Calculated properties

Q: What does DFT-r2SCAN give for Ge3SiO8 in Immm?
A: The total magnetic moment per atom is 0.00 Bohr magnetons per atom.

Task: estimate the DFT-r2SCAN result for LiCu4Sn in F-43m.
Answer: total magnetic moment per atom 0.00 Bohr magnetons per atom

Task: estimate the r²SCAN+rVV10 result for MgMo3Te4I4 in R3m.
Answer: total magnetic moment per atom 0.00 Bohr magnetons per atom

Task: estimate the DFT-PBEsol result for Re2AgB3 in P-3m1.
Answer: total magnetic moment per atom 0.00 Bohr magnetons per atom

Task: estimate the DFT-r2SCAN result for VB4 in Immm.
Answer: total magnetic moment per atom 0.00 Bohr magnetons per atom

Task: estimate the DFT-r2SCAN result for In7GaSe8 in P63mc.
Answer: total magnetic moment per atom 0.00 Bohr magnetons per atom

Task: estimate the r²SCAN+rVV10 result for YAlB4 in Pbam.
Answer: total magnetic moment per atom 0.00 Bohr magnetons per atom

Task: estimate the DFT-r2SCAN result for Cs5Ag2PO4 in P-42m.
Answer: total magnetic moment per atom 0.00 Bohr magnetons per atom

Q: What does HSEsol give for TiV2O6 in Amm2 (remark: the magnetic order is undecided)?
A: The total magnetic moment per atom is 0.00 Bohr magnetons per atom.

Q: What does DFT-r2SCAN give for Rb3B3C12N3H2 in P321?
A: The total magnetic moment per atom is 0.00 Bohr magnetons per atom.

Task: estimate the DFT-r2SCAN result for BaIr4Ge4 in I4/m.
Answer: total magnetic moment per atom 0.00 Bohr magnetons per atom

Task: estimate the r²SCAN+rVV10 result for BeAl2Te4 in Amm2.
Answer: total magnetic moment per atom 0.00 Bohr magnetons per atom